[r2SCAN+rVV10] BiSI in P3m1: total magnetic moment per atom = 0.00 μB per atom
[HSE06 hybrid DFT] H2 La1 Na1 O3 in P-1: total magnetic moment per atom = 0.00 μB per atom
[r2SCAN+rVV10] rock-salt AgCl in Fm-3m: total magnetic moment per atom = 0.00 μB per atom
[r2SCAN+rVV10] Ca1 O6 Pb1 Ti2 in Pmn21: total magnetic moment per atom = 0.00 μB per atom
[r2SCAN+D4] I2 Te2 Th1 in C2/m: total magnetic moment per atom = 0.00 μB per atom
[r2SCAN meta-GGA] Ge1 K4 Si2 Te6 in C2: total magnetic moment per atom = 0.00 μB per atom
[r2SCAN meta-GGA] Ac2 Ga5 Hg2 In1 in P-4m2: total magnetic moment per atom = 0.00 μB per atom
[DFT (PBEsol)] Ac3 Ra1 in Pm-3m: total magnetic moment per atom = 0.00 μB per atom
[r2SCAN meta-GGA] Br5 Cs1 Sn2 in I4/mcm: total magnetic moment per atom = 0.00 μB per atom
[r2SCAN+rVV10] Cl6 Mg1 Ra2 in Fm-3m: total magnetic moment per atom = 0.00 μB per atom
[r2SCAN+rVV10] La2SiCl2 in C2/m: total magnetic moment per atom = 0.00 μB per atom
[r2SCAN+rVV10] KNa2AgBr4 in P4/mmm: total magnetic moment per atom = 0.00 μB per atom
[r2SCAN+rVV10] Cd1 Ge1 Pb1 S4 in I-4: total magnetic moment per atom = 0.00 μB per atom
[DFT (PBE)] Au3 Bi1 Tl2 in P3m1: total magnetic moment per atom = 0.00 μB per atom
[r2SCAN+rVV10] Cl12 Hg1 In1 Y3 in C2/m: total magnetic moment per atom = 0.00 μB per atom
[r2SCAN meta-GGA] C1 N4 Th1 Zr1 in P-3m1: total magnetic moment per atom = 0.00 μB per atom